According to HSE06 ΔSCF, a Si atom (bonded to 3 O at 1.61 to 1.63 Å and 1 Se at 2.22 Å; bonded to the added Se; 1.7 Å into the amorphous SiO2 from the interface) at an N dangling bond (backed by two Si) with Se in place of the N (charge 0; 2.1 Å into the amorphous SiO2 from the interface) in a stack of nitrided SiO2 film on the Si(001) substrate (remark: atoms' shifts narrowly missed their lab check; one small model of the interface; the frozen core made Si's shifts 12% too large in test molecules; includes this model's interface dipole) has a BE(Si 2p) − mean BE(Si 2p inside defect-free Si) of 3.35 eV.